{"compound": "LaNi5Al7", "space_group": "Imm2", "method": "DFT (r2SCAN)", "absorption of a small sphere in water (400 to 700 nm) [μm²/μm³]": 14, "absorption of a small sphere in water (700 to 1350 nm) [μm²/μm³]": 5.3}
{"compound": "orthorhombic CaFe₂Ga", "space_group": "Pmma, no. 51", "method": "DFT (r2SCAN)", "net magnetic moment [μB/atom]": 1.15}
{"compound": "tetragonal Cu₂Er₂In", "space_group": "P4/mbm, no. 127", "method": "DFT (r2SCAN)", "nearest neighbours (Cu–Cu) [Å]": 2.53, "nearest neighbours (Er–Cu) [Å]": 2.85, "nearest neighbours (Cu–In) [Å]": 2.96}
{"compound": "monoclinic F₆GeZr", "space_group": "P2/c, no. 13", "method": "r²SCAN+rVV10", "energy above hull [meV/atom]": 18, "cohesive energy [eV/atom]": 5.29, "density [g/cm³]": 4.43}